Calculated properties

ordered InAs₀.₇₅Sb₀.₂₅ [P3m1]
functional: GGA-PBEsol
remark: doubtful: it includes the strain energy of another functional's geometry
formation energy: -0.14 eV/atom

B1 O1 Sc1 Ta1 [P-6m2]
functional: MACE-MPA-0 (machine-learned potential)
formation energy: -1.39 eV/atom

Co1 Cu1 Se2 [P3m1]
functional: PET-OMat-S (machine-learned potential)
remark: not the ground state
formation energy: -0.10 eV/atom

ordered Ta₀.₄Nb₀.₆N [C2/m]
functional: MACE-MPA-0 (machine-learned potential)
formation energy: -0.97 eV/atom

S3 Se3 Sn2 V1 [P3m1]
functional: PBE+D3(BJ)
formation energy: -0.50 eV/atom

LiZn [Pm-3m]
functional: LDA
formation energy: -0.15 eV/atom

Ga3AlN2As2 [Cm]
functional: GGA-PBE
formation energy: -0.22 eV/atom

Hf1 Mo1 N3 Zr1 [P3m1]
functional: r2SCAN+rVV10
remark: doubtful: it includes the strain energy of another functional's geometry
formation energy: -1.48 eV/atom

Mo4SSe7 [Pm]
functional: PBE+D3(BJ)
formation energy: -0.72 eV/atom

Na3Cl2I [P-6m2]
functional: MACE-MPA-0+D3(BJ) (machine-learned potential)
formation energy: -1.80 eV/atom

Ba1 La1 O4 Sc1 [I4mm]
functional: GGA-PBEsol
formation energy: -3.30 eV/atom

Be2 Cl1 La1 N2 [P-6m2]
functional: GGA-PBE
formation energy: -0.79 eV/atom

Ag2YPS4 [C2/m]
functional: GGA-PBE
remark: doubtful: it includes the strain energy of another functional's geometry
formation energy: -0.61 eV/atom

Bi1 S4 Ta1 [Cmmm]
functional: GGA-PBE
formation energy: -0.49 eV/atom

In2CS [R-3m]
functional: GGA-PBE
remark: doubtful: it includes the strain energy of another functional's geometry
formation energy: 0.42 eV/atom

Ge1 N2 Zn1 [P-6m2]
functional: PET-MAD-S 1.6 (machine-learned potential)
remark: doubtful: it includes the strain energy of another functional's geometry
formation energy: 0.62 eV/atom

CaZnO2 [P-4m2]
functional: GGA-PBEsol
formation energy: -2.12 eV/atom

Co2 Fe3 Ni1 [P-3m1]
functional: vdW-DF-cx
remark: doubtful: it includes the strain energy of another functional's geometry
formation energy: 0.03 eV/atom

Sn3ZnO4 [P4mm]
functional: PBE+rVV10L
remark: doubtful: it includes the strain energy of another functional's geometry
formation energy: -1.29 eV/atom

Au2 Cl3 [R-3c]
functional: MACE-MPA-0 (machine-learned potential)
formation energy: -0.14 eV/atom

Al1 B1 N3 Sc1 [P3m1]
functional: r2SCAN+rVV10
formation energy: -1.13 eV/atom

Bi4 Mg3 Y2 [P-43m]
functional: MACE-MPA-0 (machine-learned potential)
formation energy: -0.28 eV/atom

Ag1 Cu2 Pt1 [P4/mmm]
functional: GGA-PBE
formation energy: -0.07 eV/atom

Be3 F9 Mn1 Rb1 [P-6c2]
functional: PBE+U
formation energy: -3.41 eV/atom